diamond cubic silicon, indium-chromium pair (In(Si)–Cr(i)), charge state +1, S = 2, approximately Cs symmetry
functional: HSE
total chromium spin population: 3.80 electrons
total indium spin population: -0.04 electrons
total silicon spin population: 0.24 electrons